DFT results

r²SCAN+rVV10 predicts that a C atom (bonded to H and 2 O) of intact adsorbed HCOOH on hydroxylated m-HfO₂(001) slab with 7.6 bridge-bonded OH per nm² of surface (at a coverage of 0.95/nm²) (remark: at best metastable, as a reacted form is lower) has an internuclear distance of the carbon-hydrogen bond of 1.10 Å, a d_min(C–O) of 1.24 Å, a largest bonded C–O distance of 1.29 Å and a Δz above the uppermost heavy atom of the adsorbate-free surface of 2.0 Å.